Simulation summary

| compound | system | functional | remark | added area-specific resistance vs. the undoped boundary [fΩ m²] | specific resistance [fΩ m²] | electron reflection coefficient R (mean) [%] | area-normalized Landauer conductance [×10¹⁵ S/m²] |
|---|---|---|---|---|---|---|---|
| Mo solutes at the symmetric Σ3 (111)[11̄0] tilt boundary in bcc W | substituting for W, 5.75 solute atoms per nm² | r2SCAN + Landauer transport | this method missed its lab check on pure metals' clean boundaries; may not be converged | 0 | 1.47 | 55.3 | 0.3773 |
| L1₂ Al₃Sc Σ3 (112)[11̄0] symmetric tilt grain boundary with W replacing Al | 0.61 solute atoms per nm² | LAK + Landauer transport | the same calculation in r2SCAN missed its lab check on pure metals' clean boundaries; may not be converged | -0.040 | 1.74 | 49.4 | 0.2841 |
| H-decorated Σ5(001) twist GB in fcc-Ir | interstitial, 2.71 solute atoms per nm² | PBEsol + Landauer transport | the same calculation in r2SCAN missed its lab check on pure metals' clean boundaries; may not be converged | 0.023 | 0.624 | 56.0 | 0.8974 |
| W substituting for Al at the Σ3 (111)[1-10] symmetric tilt grain boundary in CsCl-type RuAl | 3.24 solute atoms per nm² | LAK + Landauer transport | the same calculation in r2SCAN missed its lab check on pure metals' clean boundaries; the solute hardly binds there; the solute's site lies off the boundary plane; the functionals differ widely on the added resistance; may not be converged | 0.11 | 1.64 | 69.5 | 0.4240 |
| Ni at the Σ9 (114)[1-10] symmetric tilt grain boundary in fcc Cu | substituting for Cu, 3.69 solute atoms per nm² | r2SCAN + Landauer transport | this method missed its lab check on pure metals' clean boundaries; a lower structure may exist; the solute hardly binds there; the solute's site lies off the boundary plane; may not be converged | 0.041 | 0.159 | 15.2 | 0.9604 |
| Sc-doped Σ11(332)[11̄0] symmetric tilt grain boundary in bcc Mo | substituting for Mo, 1.07 solute atoms per nm² | PBEsol + Landauer transport | the same calculation in r2SCAN missed its lab check on pure metals' clean boundaries; may not be converged | -0.023 | 0.862 | 51.8 | 0.6010 |
| Ru at the grain boundary of a Σ7 (321)[1̄11] symmetric tilt bicrystal of fcc Rh | substituting for Rh, 1.23 solute atoms per nm² | LAK + Landauer transport | the same calculation in r2SCAN missed its lab check on pure metals' clean boundaries; may not be converged | 0.014 | 0.509 | 54.2 | 1.066 |
| Co replacing Ni at a (101) twin boundary in NiSi (MnP-type) | 1.98 solute atoms per nm² | LAK + Landauer transport | the same calculation in r2SCAN missed its lab check on pure metals' clean boundaries; a lower structure may exist; the solute hardly binds there; the solute's site lies off the boundary plane; may not be converged | 0.4 | 2.15 | 57.1 | 0.2654 |
| Zn on the Ni site at the Σ3 (111)[11̄0] symmetric tilt grain boundary of CsCl-type NiAl | 1.76 solute atoms per nm² | LAK + Landauer transport | the same calculation in r2SCAN missed its lab check on pure metals' clean boundaries; may not be converged | 0.038 | 0.756 | 44.9 | 0.5943 |
| Ru substituting for Cu at the Σ5 (310)[001] symmetric tilt grain boundary in θ-CuAl2 | 1.1 solute atoms per nm² | LAK + Landauer transport | the same calculation in r2SCAN missed its lab check on pure metals' clean boundaries; may include another fault beside the boundary; the solute hardly binds there; the solute's site lies off the boundary plane; may not be converged | 0.094 | 0.618 | 36.0 | 0.5821 |